{"formula": "H interstitial near the HfO2/GaAs(110) interface", "case": "5.4 Å into the amorphous HfO2 from interface 1, the upper (110) face of GaAs against HfO2, bonded to 1 O at charge +1, bonded to 2 Hf at charge -1", "xc": "r2SCAN", "remark": "one site in one model; shallow levels aren't counted", "stable charge state across the GaAs band gap [e]": -1}
{"formula": "an O vacancy near the interface of Al2O3 on Ga-terminated GaAs(001)", "case": "0.1 Å into the amorphous Al2O3 from interface 1, the upper cation-terminated (001) face of GaAs against Al2O3", "xc": "HSE06", "remark": "one site in one model; shallow levels aren't counted; includes a wider rearrangement of the stack; a lower structure may be missing", "stable charge state across the GaAs band gap [e]": 2}